Calculated properties

r2SCAN run on amorphous InGaZnO4 (a-InGaZnO4), O atom (neighbours Zn at 2.02 Å (which has 4 O), In at 2.10 Å (5 O), In at 2.14 Å (4 O), In at 2.21 Å (5 O); 2.66 Å from the defect) at an O vacancy (charge +1; the missing O was bonded to 3 In; nearest metals In at 1.9 Å, In at 2.0 Å, In at 2.2 Å, Zn at 3.1 Å and In at 3.2 Å) (remark: not checked against measurements; a learned potential made the glass; it may ionize in a larger cell; this form is never the stable one in HSE06) finished: isotropic ¹⁷O hyperfine constant a_iso = -82.0 MHz, ¹⁷O hyperfine principal value (smallest in magnitude) = -68.0 MHz, ¹⁷O hyperfine principal value (intermediate in magnitude) = -69.0 MHz, largest-magnitude principal value of the ¹⁷O hyperfine tensor = -110 MHz
HSE06 on r2SCAN geometries run on amorphous In-Ga-Zn-O (In:Ga:Zn = 1:1:2), O atom (neighbours Zn at 1.90 Å (which has 4 O), Zn at 1.96 Å (4 O), In at 2.10 Å (5 O), Zn at 2.13 Å (4 O); 2.4 Å from the defect) at interstitial H (charge 0; as H on metal; nearest metals Zn at 1.7 Å, In at 2.2 Å, Zn at 2.4 Å, Zn at 2.6 Å and Zn at 3.2 Å) (remark: a learned potential made the glass; the structure isn't a minimum in HSE06; this form is never the stable one in HSE06) finished: isotropic ¹⁷O hyperfine constant a_iso = -47.4 MHz, ¹⁷O hyperfine principal value (smallest in magnitude) = -27.3 MHz, ¹⁷O hyperfine principal value (intermediate in magnitude) = -27.6 MHz, largest-magnitude principal value of the ¹⁷O hyperfine tensor = -87.3 MHz
LAK on r2SCAN geometries run on amorphous In-Ga-Zn-O (In:Ga:Zn = 3:1:1), O atom (neighbours Ga at 1.88 Å (which has 5 O), Zn at 1.98 Å (4 O), In at 2.22 Å (4 O), In at 2.49 Å (6 O); 3.49 Å from the defect) at an O vacancy (charge +1; the missing O was bonded to 4 In; nearest metals In at 2.2 Å, In at 2.2 Å, In at 2.3 Å, In at 2.3 Å and Ga at 3.8 Å) (remark: not checked against measurements; a learned potential made the glass; it may ionize in a larger cell; this form is never the stable one in HSE06) finished: isotropic ¹⁷O hyperfine constant a_iso = -33.9 MHz, ¹⁷O hyperfine principal value (smallest in magnitude) = -26.3 MHz, ¹⁷O hyperfine principal value (intermediate in magnitude) = -26.5 MHz, largest-magnitude principal value of the ¹⁷O hyperfine tensor = -48.9 MHz
LAK on r2SCAN geometries run on amorphous oxide of Ga and Zn in the atomic ratio 1:1, O atom (neighbours Zn at 1.97 Å (which has 4 O), Ga at 1.99 Å (3 O), Ga at 2.01 Å (4 O), Zn at 2.11 Å (4 O); 4.8 Å from the defect) at an O vacancy holding one H (charge 0; as H on metal; the missing O was bonded to 2 Ga and 1 Zn; nearest metals Ga at 1.8 Å, Zn at 2.0 Å, Ga at 2.9 Å, Zn at 3.0 Å and Zn at 3.1 Å) (remark: not checked against measurements; a learned potential made the glass; this form is never the stable one in HSE06) finished: isotropic ¹⁷O hyperfine constant a_iso = -73.3 MHz, ¹⁷O hyperfine principal value (smallest in magnitude) = -62.1 MHz, ¹⁷O hyperfine principal value (intermediate in magnitude) = -62.6 MHz, largest-magnitude principal value of the ¹⁷O hyperfine tensor = -95.1 MHz
LAK on r2SCAN geometries run on amorphous Ga2O3, O atom (neighbours Ga at 1.83 Å (which has 4 O), Ga at 1.92 Å (3 O), Ga at 1.94 Å (4 O); 2.78 Å from the defect) at an O vacancy holding one H (charge 0; as H on metal; the missing O was bonded to 3 Ga; nearest metals Ga at 1.8 Å, Ga at 1.9 Å, Ga at 2.1 Å, Ga at 3.1 Å and Ga at 3.3 Å) (remark: not checked against measurements; a learned potential made the glass; this form is never the stable one in HSE06) finished: isotropic ¹⁷O hyperfine constant a_iso = -41.9 MHz, ¹⁷O hyperfine principal value (smallest in magnitude) = -34.5 MHz, ¹⁷O hyperfine principal value (intermediate in magnitude) = -34.7 MHz, largest-magnitude principal value of the ¹⁷O hyperfine tensor = -56.4 MHz
HSE06 on r2SCAN geometries run on amorphous In-Ga-Zn-O (In:Ga:Zn = 2:1:1), O atom (neighbours Zn at 2.05 Å (which has 4 O), In at 2.08 Å (5 O), In at 2.20 Å (5 O), In at 2.36 Å (6 O); 2.45 Å from the defect) at interstitial H (charge 0; as H on metal; nearest metals Zn at 1.7 Å, In at 2.1 Å, Zn at 2.6 Å, In at 2.8 Å and In at 3.0 Å) (remark: a learned potential made the glass; the structure isn't a minimum in HSE06; this form is never the stable one in HSE06) finished: isotropic ¹⁷O hyperfine constant a_iso = -30.7 MHz, ¹⁷O hyperfine principal value (smallest in magnitude) = -1.6 MHz, ¹⁷O hyperfine principal value (intermediate in magnitude) = -1.9 MHz, largest-magnitude principal value of the ¹⁷O hyperfine tensor = -88.6 MHz
LAK on r2SCAN geometries run on amorphous oxide of Ga and Zn in the atomic ratio 2:1, O atom (neighbours Ga at 1.85 Å (which has 5 O), Ga at 1.90 Å (4 O), Ga at 1.93 Å (3 O); 3.27 Å from the defect) at an O vacancy (charge +1; the missing O was bonded to 3 Ga; nearest metals Ga at 1.7 Å, Ga at 2.4 Å, Zn at 3.3 Å, Zn at 3.4 Å and Ga at 3.5 Å) (remark: not checked against measurements; a learned potential made the glass; this form is never the stable one in HSE06) finished: isotropic ¹⁷O hyperfine constant a_iso = -64.1 MHz, ¹⁷O hyperfine principal value (smallest in magnitude) = -53.8 MHz, ¹⁷O hyperfine principal value (intermediate in magnitude) = -53.9 MHz, largest-magnitude principal value of the ¹⁷O hyperfine tensor = -84.7 MHz
LAK on r2SCAN geometries run on amorphous In-Ga-Zn-O (In:Ga:Zn = 2:1:2), O atom (neighbours Ga at 2.00 Å (which has 5 O), In at 2.15 Å (4 O), In at 2.28 Å (6 O), In at 2.41 Å (6 O); 3.18 Å from the defect) at an O vacancy (charge +1; the missing O was bonded to 2 In and 1 Ga; nearest metals In at 1.7 Å, In at 2.1 Å, Ga at 2.1 Å, Ga at 3.2 Å and Zn at 3.4 Å) (remark: not checked against measurements; a learned potential made the glass; it may ionize in a larger cell; this form is never the stable one in HSE06) finished: isotropic ¹⁷O hyperfine constant a_iso = -55.7 MHz, ¹⁷O hyperfine principal value (smallest in magnitude) = -43.9 MHz, ¹⁷O hyperfine principal value (intermediate in magnitude) = -44.1 MHz, largest-magnitude principal value of the ¹⁷O hyperfine tensor = -79.1 MHz
r2SCAN run on amorphous oxide of In and Ga in the atomic ratio 1:5, O atom (neighbours Ga at 1.89 Å (which has 4 O), Ga at 1.96 Å (5 O), Ga at 2.07 Å (5 O); 2.37 Å from the defect) at an O vacancy (charge +1; the missing O was bonded to 3 Ga; nearest metals Ga at 1.5 Å, Ga at 1.9 Å, Ga at 2.1 Å, Ga at 3.2 Å and Ga at 3.5 Å) (remark: not checked against measurements; a learned potential made the glass; this form is never the stable one in HSE06) finished: isotropic ¹⁷O hyperfine constant a_iso = -64.7 MHz, ¹⁷O hyperfine principal value (smallest in magnitude) = -48.3 MHz, ¹⁷O hyperfine principal value (intermediate in magnitude) = -48.9 MHz, largest-magnitude principal value of the ¹⁷O hyperfine tensor = -96.7 MHz
HSE06 on r2SCAN geometries run on amorphous oxide of Ga and Zn in the atomic ratio 5:1, O atom (neighbours Ga at 1.77 Å (which has 3 O), Ga at 1.89 Å (5 O); 2.58 Å from the defect) at an O vacancy holding one H (charge 0; as H on metal; the missing O was bonded to 3 Ga; nearest metals Ga at 1.7 Å, Ga at 1.8 Å, Ga at 2.4 Å, Ga at 3.4 Å and Ga at 3.7 Å) (remark: not checked against measurements; a learned potential made the glass; this form is never the stable one in HSE06) finished: isotropic ¹⁷O hyperfine constant a_iso = -19.7 MHz, ¹⁷O hyperfine principal value (smallest in magnitude) = 2.7 MHz, ¹⁷O hyperfine principal value (intermediate in magnitude) = 3.6 MHz, largest-magnitude principal value of the ¹⁷O hyperfine tensor = -65.4 MHz
LAK on r2SCAN geometries run on amorphous In-Ga-Zn-O (In:Ga:Zn = 1:3:6), O atom (neighbours Zn at 1.87 Å (which has 4 O), Zn at 1.90 Å (3 O), Zn at 1.91 Å (4 O); 2.73 Å from the defect) at an O vacancy (charge +1; the missing O was bonded to 4 Zn; nearest metals Zn at 1.9 Å, Zn at 2.0 Å, Zn at 2.8 Å, Zn at 2.9 Å and Zn at 3.2 Å) (remark: not checked against measurements; a learned potential made the glass; this form is never the stable one in HSE06) finished: isotropic ¹⁷O hyperfine constant a_iso = -55.3 MHz, ¹⁷O hyperfine principal value (smallest in magnitude) = -42.5 MHz, ¹⁷O hyperfine principal value (intermediate in magnitude) = -42.7 MHz, largest-magnitude principal value of the ¹⁷O hyperfine tensor = -80.7 MHz
LAK on r2SCAN geometries run on amorphous oxide of In and Zn in the atomic ratio 1:2, O atom (neighbours Zn at 1.99 Å (which has 4 O), Zn at 2.02 Å (4 O), Zn at 2.07 Å (4 O), In at 2.25 Å (5 O); 3.0 Å from the defect) at an O vacancy (charge +1; the missing O was bonded to 2 In and 1 Zn; nearest metals Zn at 1.7 Å, In at 1.8 Å, In at 2.3 Å, In at 3.3 Å and Zn at 3.6 Å) (remark: not checked against measurements; a learned potential made the glass; this form is never the stable one in HSE06) finished: isotropic ¹⁷O hyperfine constant a_iso = -41.9 MHz, ¹⁷O hyperfine principal value (smallest in magnitude) = -27.9 MHz, ¹⁷O hyperfine principal value (intermediate in magnitude) = -28.3 MHz, largest-magnitude principal value of the ¹⁷O hyperfine tensor = -69.5 MHz
r2SCAN run on amorphous In-Ga-Zn-O (In:Ga:Zn = 1:3:2), O atom (neighbours Ga at 1.80 Å (which has 3 O), Zn at 1.92 Å (4 O), Ga at 1.95 Å (5 O); 2.48 Å from the defect) at an O vacancy (charge +1; the missing O was bonded to 2 In, 1 Ga and 1 Zn; nearest metals In at 1.7 Å, Ga at 1.8 Å, Zn at 2.6 Å, In at 2.6 Å and Ga at 3.7 Å) (remark: not checked against measurements; a learned potential made the glass; this form is never the stable one in HSE06) finished: isotropic ¹⁷O hyperfine constant a_iso = -20.3 MHz, ¹⁷O hyperfine principal value (smallest in magnitude) = -7.0 MHz, ¹⁷O hyperfine principal value (intermediate in magnitude) = -7.4 MHz, largest-magnitude principal value of the ¹⁷O hyperfine tensor = -46.4 MHz
LAK on r2SCAN geometries run on amorphous In-Ga-Zn-O (In:Ga:Zn = 1:2:1), O atom (neighbours Zn at 1.90 Å (which has 4 O), In at 2.15 Å (5 O), In at 2.16 Å (6 O); 5.32 Å from the defect) at an O vacancy holding one H (charge 0; as H on metal; the missing O was bonded to 1 In and 2 Ga; nearest metals Ga at 1.9 Å, Ga at 1.9 Å, Zn at 3.0 Å, Ga at 3.1 Å and Ga at 3.2 Å) (remark: not checked against measurements; a learned potential made the glass; this form is never the stable one in HSE06) finished: isotropic ¹⁷O hyperfine constant a_iso = -72.2 MHz, ¹⁷O hyperfine principal value (smallest in magnitude) = -62.8 MHz, ¹⁷O hyperfine principal value (intermediate in magnitude) = -62.9 MHz, largest-magnitude principal value of the ¹⁷O hyperfine tensor = -90.9 MHz